orthorhombic BaFePtP2 (F222), under uniaxial strain of -3% in the [110] direction; CHGNet 0.3.0 (machine-learned potential); average volume per atom 20 Å³/atom
rhombohedral Mg3HgS2Se2 (R3m); DFT-r2SCAN; directional harmonic mean hole mass ⟨1/m_h*⟩⁻¹ 0.451 m0
tetragonal Hg2Be3S4Se (I-4m2); MGGAC; directional harmonic mean hole mass ⟨1/m_h*⟩⁻¹ 0.468 m0
monoclinic BaSrMg4O6 (C2/m); PET-OMat-S (machine-learned potential); shear modulus (VRH average) 53.93 GPa; Young's modulus E in the Hill approximation 139.0 GPa; Poisson's ratio from the Hill-averaged bulk and shear moduli 0.288; polycrystalline P-wave velocity 6.318 km s⁻¹; transverse wave speed c_T in a polycrystalline solid 3.445 km s⁻¹; Debye temperature Θ_D from the average sound velocity 489.9 K
orthorhombic ScTa3O9 (Pnma); MACE-MPA-0+D3(BJ) (machine-learned potential) (remark: without LO-TO splitting); highest Γ-point phonon frequency 889 cm⁻¹
tetragonal Ge9Sn (I-4); DFT-r2SCAN; formation enthalpy 0.0 eV per atom
orthorhombic MgPt2 (Pnma); PET-OMat-S (machine-learned potential); lowest ω_opt(Γ) (< 0 if imaginary) 58.28 cm⁻¹
rhombohedral Pb7S2SeTe4 (R3m); N12; calculated VBM–CBM gap 0.6 eV
tetragonal Ta2TiWCo8 (P-4m2), under 2 GPa pressure; DFT-r2SCAN; cell length a 4.734 Å; lattice parameter c 6.689 Å; crystal density 11.80 g/cm3; mean nearest-neighbour (NN) spacing 2.484 Å; minimum first-shell distance around Co 2.354 Å; distance from cobalt to the furthest atom in its first coordination sphere 2.380 Å
WAu5 (P-62m), +2.4% biaxial strain in the (0001) plane; DFT-r2SCAN; cell length a 5.087 Å; lattice parameter c 4.687 Å; crystal density 18.47 g/cm3; mean nearest-neighbour (NN) spacing 2.838 Å; minimum first-shell distance around Au 2.783 Å; distance from gold to the furthest atom in its first coordination sphere 3.017 Å
trigonal Pb2SnS2Te (P3m1); DFT-r2SCAN (remark: doubtful); directional harmonic mean hole mass ⟨1/m_h*⟩⁻¹ 0.114 m0
trigonal FeCoGa (P3m1), lattice parameters set to FeCoAl values; DFT (LDA); net spin moment 0.8 Bohr magnetons per atom